Calculated properties

Task: estimate the HSE06@PBE result for the (11-20) surface of rhombohedral indium gallium zinc oxide (InGaZnO4) in No. 160 (5.0 Å slab).
Answer: ionization potential 7.18 eV

Task: estimate the DFT-PBE result for tetragonal barium silicide (BaSi2) in No. 141.
Answer: lattice constant a 4.679 Å, lattice constant c 14.21 Å, density 4.131 g/cm³, mean distance to the nearest neighbour 2.681 Å and shortest distance between two atoms 2.355 Å
Measurements on BaSi2 (orthorhombic BaSi2 type, Pnma) find a density of 3.54 g/cm³.

Q: What does DFT-r2SCAN give for trigonal KRbZrF6 in No. 164?
A: The energy of formation is -3.68 eV per atom.

Task: estimate the PBE+D3 result for monoclinic AgInI4 in No. 10.
Answer: lowest optical phonon at the zone centre (negative if imaginary) 41.37 cm⁻¹

Task: estimate the DFT-PBE result for the (11-20) surface of CdHgSTe in P3m1 (6.5 Å film) (remark: doubtful: it includes the strain energy of another functional's geometry).
Answer: surface energy 0.09 J/m²

Q: What does r²SCAN+D3(BJ) give for a nanosheet of rhombohedral BiSbSeTe2 in No. 160 (2-layer)?
A: The calculated band gap is 0.61 eV.

Q: What does SevenNet-0 (machine-learned potential) give for cubic Li4NaAg3S4 in No. 215?
A: The shear modulus (Hill average) is 13.23 GPa, the Young's modulus (Hill average) is 36.16 GPa, the highest zone-centre vibration of the computed cell is 282.7 cm⁻¹ and the energy of mixing from LiAgS and LiNaS in the F-43m structure is -8.424 meV/atom.

Task: estimate the DFT-PBE result for orthorhombic NbWMo (0 1 0) in No. 42 (9.0 Å slab).
Answer: density of states within about 0.2 eV of the Fermi level 0.808 states/eV per atom

Q: What does DFT (LDA) give for tetragonal RhCuAl2 in No. 123?
A: The density of states within about 0.2 eV of the Fermi level is 0.296 states/eV per atom and the mean Fermi velocity is 7.190 10⁵ m/s.

Task: estimate the DFT-PBEsol result for the (1 0 0) surface of tetragonal lithium zinc thiophosphate (LiZnPS4) in No. 82 (8.6 Å slab).
Answer: calculated smallest direct gap 2.733 eV

Q: What does DFT-PBE give for a neutral Se vacancy (site 1 of 3) in a sheet of Mo4Se7S (36-atom cell, from the pure elements) (remark: doubtful: it includes the strain energy of another functional's geometry)?
A: The defect formation energy is 2.19 eV.

Task: estimate the PET-OMAD-S (machine-learned potential) result for rhombohedral YTaC2 (10-10) in No. 166 (3.8 Å slab).
Answer: surface energy 2.76 J/m²